| crystal | case | theory | result |
|---|---|---|---|
| gaseous Si(nBu)F2 | name: butyldifluorosilicon | ωB97X-D3(BJ) | zero-point energy correction 3.514 eV |
| gaseous LaBr3⁺ | doublet, cation of: lanthanum tribromide | ωB97X-D3(BJ) | zero-point energy correction 0.057 eV |
| gaseous CH2FCF2 | name: 1,1,2-trifluoroethyl radical | ωB97X-D3(BJ) | zero-point energy correction 1.109 eV; smallest harmonic wavenumber 107 1/cm; maximum harmonic vibrational wavenumber 3165 1/cm |
| gaseous CI⁻ | triplet, anion of: iodomethylidyne radical | ωB97X-D3(BJ) | zero-point energy correction 0.024 eV; harmonic vibrational frequency 391 1/cm |
| gaseous In(NEtMe)2 | name: bis(ethylmethylamido)indium | ωB97X-D3(BJ) | zero-point energy correction 5.981 eV |
| gaseous GeCl2(NEtMe) | name: dichloro(ethylmethylamido)germanium | ωB97X-D3(BJ) | zero-point energy correction 3.103 eV |
| gaseous RhH(OAc)2⁺ | doublet, cation of: bis(acetato)hydridorhodium | ωB97X-D3(BJ) | zero-point energy correction 3.050 eV |
| gaseous GeCl3(NMe2)⁻ | doublet, anion of: trichloro(dimethylamino)germane | ωB97X-D3(BJ) | zero-point energy correction 2.327 eV |
| gaseous WF3(OH)⁻ | doublet, anion of: trifluoro(hydroxo)tungsten | ωB97X-D3(BJ) | zero-point energy correction 0.503 eV; smallest harmonic wavenumber 110 1/cm; maximum harmonic vibrational wavenumber 3923 1/cm |
| gaseous TiH2Cl2 | name: dichlorodihydridotitanium | ωB97X-D3(BJ) | zero-point energy correction 0.408 eV; smallest harmonic wavenumber 105 1/cm; maximum harmonic vibrational wavenumber 1868 1/cm |
| gaseous VCl3I | name: trichloroiodovanadium | ωB97X-D3(BJ) | zero-point energy correction 0.141 eV; smallest harmonic wavenumber 70 1/cm; maximum harmonic vibrational wavenumber 528 1/cm |
| gaseous CH2Br2⁺ | doublet, rearranged, cation of: dibromomethane | ωB97X-D3(BJ) | zero-point energy correction 0.775 eV; smallest harmonic wavenumber 199 1/cm; maximum harmonic vibrational wavenumber 3278 1/cm |